With GLLB-SC, we obtain for Bi$_{2}$O$_{2}$Te (I4/mmm, tetragonal) a calculated ΔE$_{g}$ (smallest vertical gap minus band gap, GLLB-SC) of 1.19 eV.
Calculations on KHf2N3 (I4/mmm) with GLLB-SC yield a calculated ΔE$_{g}$ (smallest vertical gap minus band gap, GLLB-SC) of 0.00 eV.